With r²SCAN+rVV10, we obtain for Cl8Cs5K3 (R-3m, #166) an effective mass of holes in the a–b plane of 2.2 m_e and a hole effective mass along c of 2.1 m_e.
Calculations on KS3 (P21/c, #14) with r²SCAN+rVV10 yield an effective mass of holes at an angle of 12° to [10−1] of 1.1 m_e, an effective mass of holes in the b direction of 4.1 m_e and an effective mass of holes at an angle of 22° to [101] of 4.2 m_e.
Calculations on Cs3HSe2O8 (C2/c) with r2SCAN meta-GGA yield an effective mass of holes at an angle of 16° to [10−1] of 20 m_e, an effective mass of holes at an angle of 6° to [101] of 34 m_e and an effective mass of holes in the b direction of 34 m_e.
Calculations on Br8Cd3Li2 (C2/m, #12) with r²SCAN+rVV10 yield a hole eff. mass (19° from bc-plane normal) of 0.91 m_e, a m* of holes at 19° from the c-axis of 4.2 m_e and an effective mass of holes in the b direction of 4.9 m_e.
With r2SCAN meta-GGA, we obtain for O6ReSb (P21/m, #11) a hole effective mass mh* at 3° from the (001) normal of 3.6 m_e, an effective mass of holes in the b direction of 4.1 m_e and a hole effective mass at 3° from the a axis of 11 m_e.
Calculations on Cs3KSb2O5 (Cm) with r²SCAN+rVV10 yield an effective mass of holes at an angle of 9° to [10−1] of 2.4 m_e, a hole effective mass mh* at 24° from the (001) normal of 5.3 m_e and an effective mass of holes in the b direction of 7.2 m_e.
With r2SCAN meta-GGA, we obtain for Eu2H5Ir (I4mm, #107) an effective mass of holes in the a–b plane of 34 m_e.
With r2SCAN meta-GGA, we obtain for CoCr2Se4 (C2/m) an effective mass of holes in the b direction of 0.62 m_e, a hole effective mass mh* at 5° from the (001) normal of 0.78 m_e and a hole effective mass at 5° from the a axis of 1.6 m_e.
Calculations on K2Ca2PoO6 (C2/m) with r2SCAN meta-GGA yield an effective mass of holes in the b direction of 2.9 m_e, a hole effective mass at 3° from the a axis of 4.6 m_e and a hole effective mass mh* at 3° from the (001) normal of 11 m_e.
Calculations on KMgAlBr6 (P-31c) with r²SCAN+rVV10 yield an effective mass of holes in the a–b plane of 3.4 m_e and a hole effective mass along c of 5.9 m_e.
Calculations on InRuF6 (R-3) with r2SCAN meta-GGA yield an effective mass of holes in the a–b plane of 12 m_e and a hole effective mass along c of 30 m_e.
With r²SCAN+U+rVV10, we obtain for Cl4CrCsH18N6O8 (R-3, #148) an effective mass of holes in the a–b plane of 7.4 m_e.
With r²SCAN+rVV10, we obtain for cysteine (C3H7NO2S) (P212121, #19) an a-axis hole effective mass of 7.2 m_e, a hole effective mass along c of 18 m_e and an effective mass of holes in the b direction of 18 m_e.
Calculations on BaIn2O14P4 (C2/c, #15) with r2SCAN meta-GGA yield a hole effective mass at 15° from the a axis of 4.3 m_e, an effective mass of holes in the b direction of 5.4 m_e and a hole effective mass mh* at 15° from the (001) normal of 17 m_e.
Calculations on BeBr5CaK (C2/c, #15) with r²SCAN+rVV10 yield a hole eff. mass (8° from bc-plane normal) of 2.1 m_e, a m* of holes at 8° from the c-axis of 6.0 m_e and an effective mass of holes in the b direction of 7.6 m_e.
With r²SCAN+rVV10, we obtain for KNdCdCl6 (P-31c) an effective mass of holes in the a–b plane of 11 m_e and a hole effective mass along c of 14 m_e.
With r²SCAN+rVV10, we obtain for In2MnSe6Zr2 (C2/m, #12) a hole effective mass mh* at 5° from the (001) normal of 0.16 m_e, a hole effective mass at 5° from the a axis of 0.42 m_e and an effective mass of holes in the b direction of 2.0 m_e.
Calculations on C10H8F3NO (P-1, #2) with r²SCAN+rVV10 yield a hole effective mass at 10° from the b axis of 6.3 m_e and a hole eff. mass (15° from bc-plane normal) of 9.7 m_e.
Calculations on CmH2I (R-3m, #166) with r²SCAN+rVV10 yield an effective mass of holes in the a–b plane of 0.62 m_e and a hole effective mass along c of 15 m_e.
Calculations on Cl8Cs2Hg2Pd (C2/m, #12) with r²SCAN+rVV10 yield a m* of holes at 3° from the c-axis of 6.7 m_e, an effective mass of holes in the b direction of 12 m_e and a hole eff. mass (3° from bc-plane normal) of 24 m_e.
With r²SCAN+rVV10, we obtain for H2O6P2Pa (P-3m1, #164) a hole effective mass along c of 34 m_e.
Calculations on lanthanum dicyanamide (LaC6N9) (Cmcm, #63) with r2SCAN meta-GGA yield a hole effective mass along c of 7.0 m_e, an a-axis hole effective mass of 10 m_e and an effective mass of holes in the b direction of 49 m_e.
Calculations on AgSe2Y (P212121, #19) with r2SCAN meta-GGA yield an effective mass of holes in the b direction of 0.46 m_e, a hole effective mass along c of 0.61 m_e and an a-axis hole effective mass of 0.85 m_e.
Calculations on Bi2NpRb3S6 (C2/m, #12) with r²SCAN+rVV10 yield a hole effective mass mh* at 20° from the (001) normal of 24 m_e and a hole effective mass at 20° from the a axis of 40 m_e.
With r²SCAN+rVV10, we obtain for F6Ge2Sn (C2/c, #15) a hole effective mass perpendicular to the ab plane of 1.1 m_e, an a-axis hole effective mass of 2.5 m_e and an effective mass of holes in the b direction of 12 m_e.
With r2SCAN meta-GGA, we obtain for B6CaHfO18Sr6 (R-3, #148) an effective mass of holes in the a–b plane of 11 m_e and a hole effective mass along c of 5.5 m_e.
With r²SCAN+rVV10, we obtain for C12H23N2P (Cmc21, #36) a hole effective mass along c of 27 m_e and an a-axis hole effective mass of 32 m_e.
Calculations on CaCs2S4Th (P2/m, #10) with r²SCAN+rVV10 yield an effective mass of holes at an angle of 8° to [101] of 0.82 m_e, an effective mass of holes in the b direction of 1.1 m_e and a mh* along [10−1] of 2.1 m_e.
Calculations on LiSr2Te4Y (P2/m, #10) with r²SCAN+rVV10 yield a hole eff. mass (4° from bc-plane normal) of 0.64 m_e, an effective mass of holes in the b direction of 0.68 m_e and a m* of holes at 4° from the c-axis of 0.91 m_e.
With r2SCAN meta-GGA, we obtain for TlPuGeO5 (P-1) a hole effective mass at 2° from the b axis of 4.4 m_e and a hole effective mass mh* at 18° from the (001) normal of 18 m_e.
With r²SCAN+rVV10, we obtain for Sn5SrTe6 (C2/m, #12) a hole effective mass mh* at 3° from the (001) normal of 0.081 m_e, an effective mass of holes in the b direction of 0.13 m_e and a hole effective mass at 3° from the a axis of 0.21 m_e.
Calculations on AgF (P-6m2) with r2SCAN meta-GGA yield an effective mass of holes in the a–b plane of 4.9 m_e and a hole effective mass along c of 1.5 m_e.